Ordered Se-for-Ge substitution (1 per 16 Ge sites) in Ge (germanium) in Fd-3m, cubic (neutral Ge15Se cell of symmetry F-43m, in shear on (111) along [11-2], other stresses relaxed) was studied in DFT-r2SCAN (remark: past the peak, where the crystal may have given way), where its strain normal to the plane (at 36.8% shear strain) equals 0.6 %.
Within DFT-r2SCAN, CdS (cadmium sulfide) in F-43m, cubic (in shear on (111) along [1-10], other stresses relaxed) is found to have a strain normal to the plane (at 1.4% shear strain) of 0.0 %, a strain normal to the plane (at 3.5% shear strain) of 0.0 %, a strain normal to the plane (at 7% shear strain) of -0.1 %, a strain normal to the plane (at 10.5% shear strain) of -0.2 %, a strain normal to the plane (at 14% shear strain) of -0.4 % and a strain normal to the plane (at 17.5% shear strain) of -0.7 %.
Within DFT-PBEsol, Co (cobalt) in P63/mmc, hexagonal (under a constant hydrostatic tension of 2 GPa, in shear on (0001) along [1-100], other stresses relaxed, stress and strain counted from the hydrostatic state) is found to have a strain normal to the plane (at 14% shear strain) of 0.5 %.
MgAl2O4 in Fd-3m (spinel structure, in shear on (111) along [-1-12], other stresses relaxed) was studied in DFT-r2SCAN, where its strain normal to the plane (at 1.4% shear strain) equals 0.0 %, its strain normal to the plane (at 3.5% shear strain) equals 0.0 %, its strain normal to the plane (at 7% shear strain) equals 0.1 %, its strain normal to the plane (at 10.5% shear strain) equals 0.3 %, its strain normal to the plane (at 14% shear strain) equals 0.6 % and its strain normal to the plane (at 17.5% shear strain) equals 1.0 %.
Within DFT-r2SCAN, HfC (hafnium carbide) in Fm-3m, cubic (in shear on (001) along [110], other stresses relaxed) is found to have a strain normal to the plane (at 1.4% shear strain) of 0.0 %, a strain normal to the plane (at 3.5% shear strain) of 0.0 %, a strain normal to the plane (at 7% shear strain) of 0.1 %, a strain normal to the plane (at 10.5% shear strain) of 0.3 %, a strain normal to the plane (at 14% shear strain) of 0.6 % and a strain normal to the plane (at 17.5% shear strain) of 1.0 %.
Within DFT-r2SCAN, VAl3 (vanadium trialuminide) in I4/mmm, tetragonal (D022 structure, in shear on (001) along [110], other stresses relaxed) (remark: run without spin, though a magnetic state lies lower at the highest stress) is found to have a strain normal to the plane (at 1.4% shear strain) of 0.0 %, a strain normal to the plane (at 3.5% shear strain) of 0.1 %, a strain normal to the plane (at 7% shear strain) of 0.4 %, a strain normal to the plane (at 10.5% shear strain) of 1.0 %, a strain normal to the plane (at 14% shear strain) of 1.7 % and a strain normal to the plane (at 17.5% shear strain) of 2.5 %.
Within DFT-r2SCAN, TaAl3 (tantalum trialuminide) in I4/mmm, tetragonal (D022 structure, in shear on (001) along [010], other stresses relaxed) is found to have a strain normal to the plane (at 1.4% shear strain) of 0.0 %, a strain normal to the plane (at 3.5% shear strain) of 0.1 %, a strain normal to the plane (at 7% shear strain) of 0.4 %, a strain normal to the plane (at 10.5% shear strain) of 1.0 %, a strain normal to the plane (at 14% shear strain) of 1.7 % and a strain normal to the plane (at 17.5% shear strain) of 2.5 %.
Within DFT-r2SCAN, AlAs in F-43m (in biaxial tension in (110), equal strains in the plane, free along its normal) is found to have a strain normal to the plane (at 0.8% biaxial strain) of -0.4 %, a strain normal to the plane (at 2% biaxial strain) of -1.0 %, a strain normal to the plane (at 4% biaxial strain) of -1.9 %, a strain normal to the plane (at 6% biaxial strain) of -2.5 %, a strain normal to the plane (at 8% biaxial strain) of -3.1 % and a strain normal to the plane (at 10% biaxial strain) of -3.5 %.